DFT results

According to r²SCAN+U+rVV10, Mn2Br3Cl [C2/m] has a density of states effective mass of holes of 3.3 m_0, an effective valence band density of states (300 K) of 1.5e+20 per cm³ and a separation of the two highest valence bands in the VBM spin channel of 0.02 eV.
At the r²SCAN shifted to the HSE06 gap level, triclinic CsPb2GaF8 [P-1] shows a direct absorption edge (α = 1 μm⁻¹) of 5.97 eV, a calculated absorption threshold measured from the band-gap energy of 0.26 eV, a direct absorption edge (α = 10 μm⁻¹) of 6.44 eV, an α_dir(589 nm) of 0.00 per μm and an ideal solar cell efficiency for a 0.5 μm thick absorber with direct absorption only of 0.0 %.
According to r²SCAN+rVV10, monoclinic BaTe2 (barium ditelluride) [C2/c] has a conduction-band density-of-states effective mass of 0.41 m_0, an effective density of states at the conduction band edge at 300 K of 6.6e+18 per cm³, an energy difference between the first and second conduction bands of 0.23 eV, a hole effective mass m_h* of 1.2 m_0, a density of states effective mass of holes of 3.6 m_0 and an effective valence band density of states (300 K) of 1.7e+20 per cm³.
According to r²SCAN+rVV10, BaCaAs2 [P-62m] has an elastic shear modulus of 22.5 GPa, a tensile modulus of 57.7 GPa, a Poisson's ratio ν of 0.28, a theoretical density of 4.38 g cm⁻³, an incompressibility K of 43.9 GPa and a universal anisotropy factor A_U of 0.04.
According to r²SCAN, Sc5IrAg4 [P4/mmm] has a real part of the dielectric constant at a wavelength of 633 nm of -2.7 and an Im(ε) at 633 nm of 7.0.
According to r²SCAN+rVV10, orthorhombic CaY2Te4 [Imma] has an electric field gradient V_zz at Ca of -1.09 ×10²¹ V/m², an electric field gradient asymmetry η at the calcium nucleus of 0.03, an absolute value of eQV_zz/h at the calcium nucleus of 1.08 MHz and a highest pure quadrupole resonance frequency of calcium of 0.231 MHz.
At the r²SCAN+U level, triclinic RbKCrO3 [P-1] shows a Cr magnetic moment of 1.58 μB.
According to r²SCAN+rVV10, monoclinic C10H18BaN2O18 [C2/m] has an electric field gradient V_zz at Ba of 11.1 ×10²¹ V/m², an electric field gradient asymmetry η at the barium nucleus of 1, an absolute value of eQV_zz/h at the barium nucleus of 63.2 MHz, a highest pure quadrupole resonance frequency of barium of 36.5 MHz, an electric field gradient V_zz at N of 2.75 ×10²¹ V/m² and an electric field gradient asymmetry η at the nitrogen nucleus of 0.00.
According to r²SCAN, rhombohedral Cs2LaNp3O12 [R-3m] has a calculated electronic band gap E_g with SOC included of 0.00 eV.
According to r²SCAN, trigonal LaIn(PO4)2 [P-3] has an elastic shear modulus of 42.4 GPa, a tensile modulus of 100 GPa, a Poisson's ratio ν of 0.18, a theoretical density of 4.71 g cm⁻³, an incompressibility K of 40.8 GPa and a universal anisotropy factor A_U of 1.9.
At the r²SCAN+rVV10 level, monoclinic AlAtBr6 [P2_1] shows a first-neighbor distance r(Al–Br) of 2.27 angstrom and a first-neighbor distance r(At–Br) of 2.60 angstrom.
According to r²SCAN, tetragonal TiTaGe2Sb2 [P4mm] has a 11 component of the elastic stiffness tensor in Voigt notation of 216 GPa, a 12 component of the elastic stiffness tensor in Voigt notation of 79.5 GPa, a 13 component of the elastic stiffness tensor in Voigt notation of 63.6 GPa, a 33 component of the elastic stiffness tensor in Voigt notation of 250 GPa, a 44 component of the elastic stiffness tensor in Voigt notation of 84.3 GPa and a 66 component of the elastic stiffness tensor in Voigt notation of 115 GPa.
According to r²SCAN+rVV10, rhombohedral CuGaTe2 (copper gallium ditelluride) [R3m] has an electric field gradient V_zz at Cu of 5.21 ×10²¹ V/m², an electric field gradient asymmetry η at the copper nucleus of 0.00, an absolute value of eQV_zz/h at the copper nucleus of 27.7 MHz, a highest pure quadrupole resonance frequency of copper of 13.9 MHz, an electric field gradient V_zz at Ga of -5.82 ×10²¹ V/m² and an electric field gradient asymmetry η at the gallium nucleus of 0.00.
According to r²SCAN, monoclinic Sr3Pd2Al [P2_1/c] has a DOS at E_F of 0.61 per eV per atom.
At the r²SCAN shifted to the HSE06 gap level, Sr2Pb2HoCu3O8 [P4/mmm] shows an ordinary refractive index at 589 nm of 2.81 and an index of refraction along c at a wavelength of 589 nm of 2.50.
According to r²SCAN+rVV10, La2ZnSe [Cmcm] has a mean Bader atomic volume of lanthanum of 25.9 Å³, a mean Bader atomic volume of zinc of 28.5 Å³ and a mean Bader atomic volume of selenium of 32.6 Å³.
At the r²SCAN+rVV10 level, tetragonal Sr5IrSnN2 [P4/mmm] shows an electric field gradient V_zz at Sn of 4.23 ×10²¹ V/m², an electric field gradient asymmetry η at the tin nucleus of 0.00, an electric field gradient V_zz at N of -2.75 ×10²¹ V/m², an electric field gradient asymmetry η at the nitrogen nucleus of 0.00, an absolute value of eQV_zz/h at the nitrogen nucleus of 1.36 MHz and a highest pure quadrupole resonance frequency of nitrogen of 1.02 MHz.
At the r²SCAN level, orthorhombic Y4SbS2 [Cmcm] shows an Y 4d projected DOS at the Fermi level (states/eV per Y atom) of 0.48, a Sb 5s projected DOS at the Fermi level (states/eV per Sb atom) of 0.003, a Sb 5p projected DOS at the Fermi level (states/eV per Sb atom) of 0.037 and a S 3p projected DOS at the Fermi level (states/eV per S atom) of 0.037.
At the r²SCAN level, tetragonal TiNi14Zn [P4/mmm] shows a Ti magnetic moment of -0.23 μB.
At the r²SCAN level, tetragonal ordered Hf0.5Ti0.5Pt3 [P4/mmm] shows an average net Bader charge per Hf atom of 2.01 e, an average net Bader charge per Ti atom of 1.70 e and an average net Bader charge per Pt atom of -0.62 e.
At the r²SCAN level, orthorhombic Ti2ZnN [Cmcm] shows a ΔH_f of -1.18 eV atom⁻¹.
At the r²SCAN with spin–orbit coupling level, tetragonal Hf2Co2Ag [P4/mbm] shows an anisotropy constant K of 1.14 MJ/m³ and a magnetocrystalline anisotropy (MCA) of 0.29 meV per magnetic atom.
At the r²SCAN+rVV10 level, tetragonal VSeI [I-4m2] shows a magnetic moment of 0.00 Bohr magnetons per atom.
At the r²SCAN level, Y6ReO12 [R-3] shows a V/N of 13.5 Å3/atom.
At the r²SCAN+rVV10 level, triclinic C14H12ClIN2O3 [P-1] shows a mean Bader atomic volume of carbon of 9.4 Å³, a mean Bader atomic volume of hydrogen of 5.6 Å³, a mean Bader atomic volume of oxygen of 17.2 Å³, a mean Bader atomic volume of nitrogen of 13.6 Å³, a mean Bader atomic volume of iodine of 46.8 Å³ and a mean Bader atomic volume of chlorine of 29.0 Å³.
According to r²SCAN+rVV10, NaAu(CN3S2)2·3H2O [P-1] has a calculated lowest direct energy gap with spin–orbit effects of 2.38 eV.
According to r²SCAN, tetragonal La2Cu2O2SeS [P4mm] has an effective mass of electrons of 0.64 m_0.
According to r²SCAN, monoclinic RbLiHgF4 [P2_1/m] has a conduction-band density-of-states effective mass of 0.69 m_0, an effective density of states at the conduction band edge at 300 K of 1.4e+19 per cm³, an energy difference between the first and second conduction bands of 2.17 eV, a hole effective mass m_h* of 34 m_0, a density of states effective mass of holes of 40 m_0 and an effective valence band density of states (300 K) of 6.3e+21 per cm³.
According to r²SCAN, tetragonal SrMg2RhGa [P4/mmm] (remark: metallic, and in good metals electrons carry most of the heat) has a Pugh's ductility index (B/G) of 2.30, a longitudinal sound velocity of 4.58 km/s, a transverse wave speed c_T of 2.40 km/s, a Debye-averaged speed of sound of 2.69 km/s, a Debye temperature θ_D of 277 K and an amorphous limit of the lattice thermal conductivity of 0.63 W/(m·K).
At the r²SCAN+rVV10 shifted to the HSE06 gap level, triclinic Tl2ReBr6 [P-1] shows a calculated absorption threshold measured from the band-gap energy of 0.20 eV, a direct absorption edge (α = 10 μm⁻¹) of 2.79 eV, an α_dir(589 nm) of 0.00 per μm and an ideal solar cell efficiency for a 0.5 μm thick absorber with direct absorption only of 7.2 %.
According to HSE06, La6Ge2SeS3 [C2/m] has a calculated band gap of 0.00 eV.
According to r²SCAN, tetragonal Pd2AgAl3 [P4/mmm] has a Pd 4d projected DOS at the Fermi level (states/eV per Pd atom) of 0.16, an Ag 4d projected DOS at the Fermi level (states/eV per Ag atom) of 0.042 and an Al 3p projected DOS at the Fermi level (states/eV per Al atom) of 0.26.